{"compound": "α-cristobalite SiO₂(101) surface with 4.9 F atoms per nm²", "system": "recoil ejection of F from the surface, primary knock-on atom F in the topmost position, 1 F–Si bond to the slab, directed along the normal toward vacuum, 1.63 nm² cell, 0 K", "method": "r²SCAN molecular dynamics", "remark": "not checked against measurements; from the kinematics of one elastic head-on hit from behind, so not a sputtering threshold", "minimum He ion energy to give the threshold recoil [eV]": 14.2, "minimum Ne ion energy to give the threshold recoil [eV]": 8.18, "minimum Ar ion energy to give the threshold recoil [eV]": 9.36, "minimum Kr ion energy to give the threshold recoil [eV]": 13.6, "minimum Xe ion energy to give the threshold recoil [eV]": 18.5, "minimum electron energy to give the threshold recoil [keV]": 66.5}
{"compound": "bare buckled-dimer Si(100)-p(2×2) + F (5.1 nm⁻²)", "system": "recoil ejection of F from the surface, primary knock-on atom F in the topmost position, 1 F–Si bond to the slab, directed along the normal toward vacuum, 1.18 nm² cell, 0 K", "method": "r²SCAN molecular dynamics", "remark": "this method missed its lab check on differences between elements' cohesive energies; from the kinematics of one elastic head-on hit from behind, so not a sputtering threshold", "minimum He ion energy to give the threshold recoil [eV]": 11.8, "minimum Ne ion energy to give the threshold recoil [eV]": 6.79, "minimum Ar ion energy to give the threshold recoil [eV]": 7.77, "minimum Kr ion energy to give the threshold recoil [eV]": 11.3, "minimum Xe ion energy to give the threshold recoil [eV]": 15.4, "minimum electron energy to give the threshold recoil [keV]": 55.7}
{"compound": "Si0.5Ge0.5(100)-(2×1), with one H on each dimer atom, then modified (added HCl: 0.8 per nm²)", "system": "recoil ejection of Cl from the surface, kick along the outward normal to the Cl atom, which has 1 Cl-Si bond to the surface and is outermost, 1.22 nm² cell at 0 K", "method": "r²SCAN molecular dynamics", "remark": "not checked against measurements; from the kinematics of one elastic head-on hit from behind, so not a sputtering threshold", "minimum He ion energy to give the threshold recoil [eV]": 13.4, "minimum Ne ion energy to give the threshold recoil [eV]": 5.28, "minimum Ar ion energy to give the threshold recoil [eV]": 4.90, "minimum Kr ion energy to give the threshold recoil [eV]": 5.84, "minimum Xe ion energy to give the threshold recoil [eV]": 7.29, "minimum electron energy to give the threshold recoil [keV]": 73.5}
{"compound": "initially bare TiN(100), then modified (N replaced by 3 Cl: 2.8 per nm²)", "system": "recoil ejection of Cl from the surface, kick along the outward normal to the Cl atom, which has 2 Cl-Ti bonds to the surface and is outermost, 0.71 nm² cell at 0 K", "method": "r²SCAN molecular dynamics", "remark": "not checked against measurements; the fragment may still share charge with the slab where its flight was stopped; from the kinematics of one elastic head-on hit from behind, so not a sputtering threshold", "minimum He ion energy to give the threshold recoil [eV]": 18.7, "minimum Ne ion energy to give the threshold recoil [eV]": 7.36, "minimum Ar ion energy to give the threshold recoil [eV]": 6.83, "minimum Kr ion energy to give the threshold recoil [eV]": 8.15, "minimum Xe ion energy to give the threshold recoil [eV]": 10.2, "minimum electron energy to give the threshold recoil [keV]": 100}
{"compound": "initially bare Cu(111), then modified (added Cl: 1.5 per nm²)", "system": "recoil ejection of Cl from the surface, kick along the outward normal to the Cl atom, which has 3 Cl-Cu bonds to the surface and is outermost, 0.66 nm² cell at 0 K", "method": "r²SCAN molecular dynamics", "remark": "this method missed its lab check on differences between elements' cohesive energies; from the kinematics of one elastic head-on hit from behind, so not a sputtering threshold", "minimum He ion energy to give the threshold recoil [eV]": 9.80, "minimum Ne ion energy to give the threshold recoil [eV]": 3.86, "minimum Ar ion energy to give the threshold recoil [eV]": 3.59, "minimum Kr ion energy to give the threshold recoil [eV]": 4.28, "minimum Xe ion energy to give the threshold recoil [eV]": 5.34, "minimum electron energy to give the threshold recoil [keV]": 54.8}
{"compound": "initially adsorbate-free W(110) slab with H added at an areal density of 4.7 nm⁻²", "system": "recoil ejection of H from the surface, topmost H, bonded to 3 W atoms of the slab, initial velocity along the outward normal, 0.85 nm² supercell, T = 0 K", "method": "r²SCAN molecular dynamics", "remark": "this method missed its lab check on differences between elements' cohesive energies; from the kinematics of one elastic head-on hit from behind, so not a sputtering threshold", "minimum He ion energy to give the threshold recoil [eV]": 5.04, "minimum Ne ion energy to give the threshold recoil [eV]": 17.9, "minimum Ar ion energy to give the threshold recoil [eV]": 33.8, "minimum Kr ion energy to give the threshold recoil [eV]": 69.0, "minimum Xe ion energy to give the threshold recoil [eV]": 107, "minimum electron energy to give the threshold recoil [keV]": 1.49}
{"compound": "bare rutile GeO2(110)", "system": "recoil ejection of O from the surface, kick along the outward normal to the O atom, which has 2 O-Ge bonds to the surface and is outermost, 1.07 nm² cell at 0 K", "method": "r²SCAN molecular dynamics", "remark": "not checked against measurements; from the kinematics of one elastic head-on hit from behind, so not a sputtering threshold", "minimum He ion energy to give the threshold recoil [eV]": 11.1, "minimum Ne ion energy to give the threshold recoil [eV]": 7.19, "minimum Ar ion energy to give the threshold recoil [eV]": 8.68, "minimum Kr ion energy to give the threshold recoil [eV]": 13.2, "minimum Xe ion energy to give the threshold recoil [eV]": 18.3, "minimum electron energy to give the threshold recoil [keV]": 49.3}
{"compound": "initially adsorbate-free Ru(0001) slab with H added at an areal density of 1.3 nm⁻²", "system": "recoil ejection of H from the surface, topmost H, bonded to 3 Ru atoms of the slab, initial velocity along the outward normal, 0.76 nm² supercell, T = 0 K", "method": "r²SCAN molecular dynamics", "remark": "this method missed its lab check on differences between elements' cohesive energies; from the kinematics of one elastic head-on hit from behind, so not a sputtering threshold", "minimum He ion energy to give the threshold recoil [eV]": 4.65, "minimum Ne ion energy to give the threshold recoil [eV]": 16.5, "minimum Ar ion energy to give the threshold recoil [eV]": 31.1, "minimum Kr ion energy to give the threshold recoil [eV]": 63.6, "minimum Xe ion energy to give the threshold recoil [eV]": 98.8, "minimum electron energy to give the threshold recoil [keV]": 1.37}
{"compound": "dimerized Ge(100) (2×1) with a single Cl chemisorbed on every dimer atom", "system": "recoil ejection of Cl from the surface, primary knock-on atom Cl in the topmost position, 1 Cl–Ge bond to the slab, directed along the normal toward vacuum, 1.28 nm² cell, 0 K", "method": "r²SCAN molecular dynamics", "remark": "this method missed its lab check on differences between elements' cohesive energies; from the kinematics of one elastic head-on hit from behind, so not a sputtering threshold", "minimum He ion energy to give the threshold recoil [eV]": 10.9, "minimum Ne ion energy to give the threshold recoil [eV]": 4.30, "minimum Ar ion energy to give the threshold recoil [eV]": 3.99, "minimum Kr ion energy to give the threshold recoil [eV]": 4.76, "minimum Xe ion energy to give the threshold recoil [eV]": 5.94, "minimum electron energy to give the threshold recoil [keV]": 60.7}
{"compound": "bare 4H-SiC(11-20)", "system": "recoil ejection of C from the surface, topmost C, bonded to 3 Si atoms of the slab, initial velocity along the outward normal, 1.07 nm² supercell, T = 0 K", "method": "r²SCAN molecular dynamics", "remark": "not checked against measurements; from the kinematics of one elastic head-on hit from behind, so not a sputtering threshold", "minimum He ion energy to give the threshold recoil [eV]": 14.2, "minimum Ne ion energy to give the threshold recoil [eV]": 11.4, "minimum Ar ion energy to give the threshold recoil [eV]": 15.0, "minimum Kr ion energy to give the threshold recoil [eV]": 24.4, "minimum Xe ion energy to give the threshold recoil [eV]": 34.8, "minimum electron energy to give the threshold recoil [keV]": 55.5}
{"compound": "initially bare monoclinic HfO2(-111), then modified (O replaced by 2 Br: 3.1 per nm²)", "system": "recoil ejection of Br from the surface, kick along the outward normal to the Br atom, which has 1 Br-Hf bond to the surface and is outermost, 1.31 nm² cell at 0 K", "method": "r²SCAN molecular dynamics", "remark": "not checked against measurements; the fragment may still share charge with the slab where its flight was stopped; from the kinematics of one elastic head-on hit from behind, so not a sputtering threshold", "minimum He ion energy to give the threshold recoil [eV]": 26.5, "minimum Ne ion energy to give the threshold recoil [eV]": 7.49, "minimum Ar ion energy to give the threshold recoil [eV]": 5.42, "minimum Kr ion energy to give the threshold recoil [eV]": 4.82, "minimum Xe ion energy to give the threshold recoil [eV]": 5.12, "minimum electron energy to give the threshold recoil [keV]": 153}
{"compound": "restructured amorphous Si₃N₄ with fluorine and NH", "system": "recoil ejection of H from the surface, primary knock-on atom H in the topmost position, 1 H–N bond to the slab, directed along the normal toward vacuum, 1.16 nm² cell, 0 K", "method": "r²SCAN molecular dynamics", "remark": "not checked against measurements; a learned potential made the glass; from the kinematics of one elastic head-on hit from behind, so not a sputtering threshold", "minimum He ion energy to give the threshold recoil [eV]": 8.79, "minimum Ne ion energy to give the threshold recoil [eV]": 31.2, "minimum Ar ion energy to give the threshold recoil [eV]": 58.9, "minimum Kr ion energy to give the threshold recoil [eV]": 120, "minimum Xe ion energy to give the threshold recoil [eV]": 187, "minimum electron energy to give the threshold recoil [keV]": 2.59}
{"compound": "bare TiC(100)", "system": "recoil ejection of C from the surface, kick along the outward normal to the C atom, which has 5 C-Ti bonds to the surface and is outermost, 0.75 nm² cell at 0 K", "method": "r²SCAN molecular dynamics", "remark": "not checked against measurements; from the kinematics of one elastic head-on hit from behind, so not a sputtering threshold", "minimum He ion energy to give the threshold recoil [eV]": 12.4, "minimum Ne ion energy to give the threshold recoil [eV]": 9.97, "minimum Ar ion energy to give the threshold recoil [eV]": 13.1, "minimum Kr ion energy to give the threshold recoil [eV]": 21.3, "minimum Xe ion energy to give the threshold recoil [eV]": 30.4, "minimum electron energy to give the threshold recoil [keV]": 48.8}
{"compound": "bare AlN(10-10)", "system": "recoil ejection of Al from the surface, kick along the outward normal to the Al atom, which has 3 Al-N bonds to the surface and lies 0.21 Å below the highest atom, 0.93 nm² cell at 0 K", "method": "r²SCAN molecular dynamics", "remark": "not checked against measurements; from the kinematics of one elastic head-on hit from behind, so not a sputtering threshold", "minimum He ion energy to give the threshold recoil [eV]": 30.5, "minimum Ne ion energy to give the threshold recoil [eV]": 14.0, "minimum Ar ion energy to give the threshold recoil [eV]": 14.3, "minimum Kr ion energy to give the threshold recoil [eV]": 18.6, "minimum Xe ion energy to give the threshold recoil [eV]": 24.3, "minimum electron energy to give the threshold recoil [keV]": 148}
{"compound": "bare ZrN(100)", "system": "recoil ejection of N from the surface, kick along the outward normal to the N atom, which has 5 N-Zr bonds to the surface and is outermost, 0.84 nm² cell at 0 K", "method": "r²SCAN molecular dynamics", "remark": "not checked against measurements; from the kinematics of one elastic head-on hit from behind, so not a sputtering threshold", "minimum He ion energy to give the threshold recoil [eV]": 13.1, "minimum Ne ion energy to give the threshold recoil [eV]": 9.33, "minimum Ar ion energy to give the threshold recoil [eV]": 11.7, "minimum Kr ion energy to give the threshold recoil [eV]": 18.4, "minimum Xe ion energy to give the threshold recoil [eV]": 25.9, "minimum electron energy to give the threshold recoil [keV]": 54.7}
{"compound": "bare zinc-blende ZnS(110)", "system": "recoil ejection of S from the surface, 1.22 nm² slab at 0 K, S launched along the outward normal from 0.01 Å below the top atom, 3 bonds to substrate Zn", "method": "r²SCAN molecular dynamics", "remark": "not checked against measurements; from the kinematics of one elastic head-on hit from behind, so not a sputtering threshold", "minimum He ion energy to give the threshold recoil [eV]": 19.3, "minimum Ne ion energy to give the threshold recoil [eV]": 8.03, "minimum Ar ion energy to give the threshold recoil [eV]": 7.71, "minimum Kr ion energy to give the threshold recoil [eV]": 9.51, "minimum Xe ion energy to give the threshold recoil [eV]": 12.1, "minimum electron energy to give the threshold recoil [keV]": 101}